According to MACE-MPA-0 (machine-learned potential), PbGe7 (P3m1) has a Voigt–Reuss–Hill shear modulus of 29.16 GPa, a VRH Young's modulus of 75.46 GPa, a C11 of 102.6 GPa, a C12 of 42.41 GPa, a C13 of 36.47 GPa and a C33 of 113.8 GPa.

According to PBE+U, Na6VO5 (Cmcm) has a total magnetic moment per atom of 0.08 μB per atom.

According to HSE06@PBE, BaPbSn2O6 (P4/mmm) has a calculated band gap of 2.42 eV.

At the GFN1-xTB (tight binding) level, ordered Si0.5Ge0.5 (P3m1) (at p = 3 GPa) (remark: doubtful: the gap is so narrow that the bands may be crossed or inverted) shows a calculated Eg^dir of 0.967 eV.

According to r2SCAN+SOC, an isolated sheet of lead(II) selenite (PbSeO3) (biaxially strained in plane by +3%) has a hole conductivity effective mass (directional harmonic mean) of 2.480 mₑ, a strain-induced change in total energy of 6.180 meV atom⁻¹ and a mean normal membrane stress (tension positive) of 0.792 N/m.

According to DFT-LDA, ordered Sn0.25Si0.75C (P-43m) has an electron band mass of 0.59 mₑ.

In experiments on SnS2 (P63mc), a = 3.645 Å (4H). In experiments on SnS2 (P-3m1), the density is 4.49 g/cm³. At the r2SCAN+D3(BJ) level, 4H-stannic sulfide shows a cell parameter a of 3.658 angstrom, a c-axis length of 11.89 angstrom, a density of 4.404 g/cm3 and an average distance from each atom to its closest neighbor of 2.568 angstrom.

At the DFT (PBE) level, zinc-blende aluminium nitride ((110) plane strained biaxially by +1.6%, remaining dimensions unchanged) shows an average distance from each atom to its closest neighbor of 1.921 angstrom, a shortest bond length from N to its first coordination sphere of 1.921 angstrom and a longest center-to-vertex distance in the N coordination polyhedron of 1.932 angstrom.